Simulation summary

When NaSc(SeO3)2 (No. 62) is calculated with r²SCAN, the electric field gradient V<sub>zz</sub> at Na is -0.32 ×10²¹ V/m², the (V<sub>xx</sub> − V<sub>yy</sub>)/V<sub>zz</sub> at the Na site is 0.61, the Na quadrupolar coupling magnitude is 0.808 MHz, the frequency of the uppermost Na NQR line is 0.428 MHz, the electric field gradient V<sub>zz</sub> at Sc is -1.25 ×10²¹ V/m² and the (V<sub>xx</sub> − V<sub>yy</sub>)/V<sub>zz</sub> at the Sc site is 0.01.

We ran r²SCAN on Hf<sub>4</sub>Rh<sub>3</sub>Zn (I4/mmm, No. 139) and found that its electric field gradient V<sub>zz</sub> at Hf is -8.03 ×10²¹ V/m², its (V<sub>xx</sub> − V<sub>yy</sub>)/V<sub>zz</sub> at the Hf site is 0.37, its Hf quadrupolar coupling magnitude is 654 MHz, its frequency of the uppermost Hf NQR line is 138 MHz, its electric field gradient V<sub>zz</sub> at Zn is -2.49 ×10²¹ V/m² and its (V<sub>xx</sub> − V<sub>yy</sub>)/V<sub>zz</sub> at the Zn site is 0.00.

When RbK4At5 (Immm) is calculated with r2SCAN+rVV10, the electric field gradient V<sub>zz</sub> at Rb is 0.72 ×10²¹ V/m², the (V<sub>xx</sub> − V<sub>yy</sub>)/V<sub>zz</sub> at the Rb site is 0.95, the Rb quadrupolar coupling magnitude is 2.33 MHz and the frequency of the uppermost Rb NQR line is 1.33 MHz.

We ran r²SCAN on Ta<sub>2</sub>NbMoB<sub>4</sub> (Amm2, No. 38) and found that its electric field gradient V<sub>zz</sub> at Ta is 4.10 ×10²¹ V/m², its (V<sub>xx</sub> − V<sub>yy</sub>)/V<sub>zz</sub> at the Ta site is 0.39, its Ta quadrupolar coupling magnitude is 314 MHz, its frequency of the uppermost Ta NQR line is 66.3 MHz, its electric field gradient V<sub>zz</sub> at Nb is -2.23 ×10²¹ V/m² and its (V<sub>xx</sub> − V<sub>yy</sub>)/V<sub>zz</sub> at the Nb site is 0.41.